First-principles data

Within PBE0-D3(BJ), the gas-phase reaction Li(NH2) → Li + NH2 is found to have an initial-state Li-N bond length for the ligand that is lost of 1.728 angstrom, a total bond order to the leaving ligand (Wiberg-Mayer analysis) of 0.36, a reciprocal of the compliance constant of the bond that breaks of 198 N/m, a net Bader charge on the leaving group in the reactant of -0.91 e and a bond snapping energy (electronic, unrelaxed fragments) of 288 kJ mol⁻¹.
the gas-phase reaction Li(acnac) → Li + acnac (acnac: 4-methylamino-3-penten-2-onato) was studied in PBE0-D3(BJ), where its initial-state Li-N bond length for the ligand that is lost equals 1.873 angstrom, its initial-state Li-O bond length for the ligand that is lost equals 1.746 angstrom, its total bond order to the leaving ligand (Wiberg-Mayer analysis) equals 0.29, its net Bader charge on the leaving group in the reactant equals -0.90 e and its bond snapping energy (electronic, unrelaxed fragments) equals 475 kJ mol⁻¹.